Simulation summary

## CuNi$_4$ [I4/m, #87]
DFT (PBEsol) results
density of states within about 0.2 eV of the Fermi level: 1.419 states/eV per atom
spin polarisation near the Fermi level: -72.60 %
largest spin moment on one atom: 0.548 μB

## RuCuZn2 [Fm-3m]
hybrid DFT (HSE06) results
density of states within about 0.2 eV of the Fermi level: 0.197 states/eV per atom
mean Fermi velocity: 8.747 10⁵ m/s

## TaRu [Cmmm], (100) surface, 12.2 Å film
DFT (r2SCAN) results
density of states within about 0.2 eV of the Fermi level: 0.889 states/eV per atom

## (001)-oriented AlCuNi surface [Cmcm, #63], t$_{film}$ = 9.5 Å
EV93 results
density of states within about 0.2 eV of the Fermi level: 0.443 states/eV per atom

## Al$_3$ZnBa, (100) surface slab, ≈13-Å-thick layer
optB88-vdW results
remark: doubtful
density of states within about 0.2 eV of the Fermi level: 0.461 states/eV per atom

## La5ScZn4, (110) film, about 8 Å thick, with Cu for the outermost Zn
optPBE-vdW results
density of states within about 0.2 eV of the Fermi level: 1.306 states/eV per atom

## (100)-oriented Nb$_3$Si$_2$ surface [P4/mbm, #127], t$_{film}$ = 16.8 Å
optB88-vdW results
density of states within about 0.2 eV of the Fermi level: 0.667 states/eV per atom

## WVNbTa, (110) surface slab, thickness ≈ 11 Å, Ti substituted for the outermost Nb
hybrid DFT (HSE06) results
density of states within about 0.2 eV of the Fermi level: 1.007 states/eV per atom

## (001)-oriented Bi$_2$Ir surface [C2/m, #12], t$_{film}$ = 11.7 Å
vdW-DF-C09 results
density of states within about 0.2 eV of the Fermi level: 0.533 states/eV per atom

## Sn$_2$Zn$_2$La$_3$ [Immm, #71]
DFT (r2SCAN) results
density of states within about 0.2 eV of the Fermi level: 0.715 states/eV per atom

## (100)-oriented Pt$_3$CaP surface [I4mm, #107], t$_{film}$ = 4.0 Å
HSEsol+SOC results
density of states within about 0.2 eV of the Fermi level: 0.275 states/eV per atom

## Zr6PtPd [I4/mmm], (100) surface, 7.0 Å film
DFT (r2SCAN) results
density of states within about 0.2 eV of the Fermi level: 1.338 states/eV per atom

## (110)-oriented AlZnPdRh surface [P4mm, #99], t$_{film}$ = 6.4 Å
BEEF-vdW results
density of states within about 0.2 eV of the Fermi level: 0.383 states/eV per atom

## (11-20)-oriented PdSrSb surface [P-6m2, #187], t$_{film}$ = 9.1 Å
r2SCAN+D3(BJ)-ATM+SOC results
density of states within about 0.2 eV of the Fermi level: 0.690 states/eV per atom

## ZrScMg, (100) surface slab, thickness ≈ 8 Å, Al substituted for the outermost Mg
DFT (PBEsol) results
density of states within about 0.2 eV of the Fermi level: 1.187 states/eV per atom

## Pd3Sb2 [Ibam]
rMS-RPBEl results
density of states within about 0.2 eV of the Fermi level: 0.395 states/eV per atom

## (100)-oriented InPt$_2$U$_2$ surface [P4/mbm, #127], t$_{film}$ = 7.7 Å
PBEsol+D3(BJ)-ATM results
remark: not the ground state
density of states within about 0.2 eV of the Fermi level: 2.554 states/eV per atom
spin polarisation near the Fermi level: 69.32 %
largest spin moment on one atom: 2.216 μB

## ZnNiY$_2$ [Fm-3m, #225]
DFT (PBEsol) results
density of states within about 0.2 eV of the Fermi level: 0.574 states/eV per atom
mean Fermi velocity: 4.119 10⁵ m/s

## (11-20)-oriented ZnAuRh$_2$Ba$_4$ surface [P-6m2, #187], t$_{film}$ = 11.3 Å
DFT (r2SCAN) results
density of states within about 0.2 eV of the Fermi level: 0.625 states/eV per atom

## (110)-oriented AgZrHfMg surface [P4mm, #99], t$_{film}$ = 4.5 Å
DFT-LDA results
density of states within about 0.2 eV of the Fermi level: 0.800 states/eV per atom

## Ti$_2$HfSe$_6$ [P-31m, #162], nanosheet, 1 layer thick
GAM results
density of states within about 0.2 eV of the Fermi level: 0.290 states/eV per atom

## (110)-oriented Cu$_2$Au$_3$ surface [I4/mmm, #139], t$_{film}$ = 8.0 Å
r2SCAN+D3(BJ)+SOC results
density of states within about 0.2 eV of the Fermi level: 0.297 states/eV per atom

## (11-20)-oriented Cu$_2$LaSrSb$_2$ surface [P-3m1, #164], t$_{film}$ = 4.4 Å
hybrid DFT (HSE06) results
density of states within about 0.2 eV of the Fermi level: 0.488 states/eV per atom

## (010)-oriented InZnSr$_3$ surface [Cmcm, #63], t$_{film}$ = 10.8 Å
DFT (PBEsol) results
density of states within about 0.2 eV of the Fermi level: 0.700 states/eV per atom

## NiPdF$_2$ [R-3m, #166]
BLYP results
density of states within about 0.2 eV of the Fermi level: 0.763 states/eV per atom
mean Fermi velocity: 1.942 10⁵ m/s
spin polarisation near the Fermi level: 2.01 %
largest spin moment on one atom: 1.448 μB

## (11-20)-oriented AlPt$_2$Y surface [R-3m, #166], t$_{film}$ = 8.7 Å
MS-PBEl results
density of states within about 0.2 eV of the Fermi level: 0.543 states/eV per atom

## (110)-oriented Zn$_4$Cu$_5$Ag surface [P4/mmm, #123], t$_{film}$ = 8.3 Å
DFT (PBEsol) results
remark: doubtful: the cells may differ in a second way, such as a distortion that only some of them made, so their differences needn't come from the stated change
density of states within about 0.2 eV of the Fermi level: 0.348 states/eV per atom

## (11-20)-oriented CuCaAs surface [P-6m2, #187], t$_{film}$ = 10.2 Å
DFT (r2SCAN) results
density of states within about 0.2 eV of the Fermi level: 0.120 states/eV per atom

## AlAu$_2$Pd$_2$ [I4/mmm, #139]
HISS results
density of states within about 0.2 eV of the Fermi level: 0.250 states/eV per atom

## (010)-oriented Ni$_2$Sc$_2$Si surface [C2/c, #15], t$_{film}$ = 5.0 Å
vdW-DF3-opt2 results
density of states within about 0.2 eV of the Fermi level: 0.843 states/eV per atom

## Ru$_2$VNb [P4/mmm, #123]
DFT (r2SCAN) results
density of states within about 0.2 eV of the Fermi level: 0.819 states/eV per atom
mean Fermi velocity: 3.923 10⁵ m/s

## (100)-oriented Co$_5$V$_2$Ta surface [I4/mmm, #139], t$_{film}$ = 5.4 Å
DFT (PBEsol) results
density of states within about 0.2 eV of the Fermi level: 1.375 states/eV per atom
spin polarisation near the Fermi level: -21.89 %
largest spin moment on one atom: 1.216 μB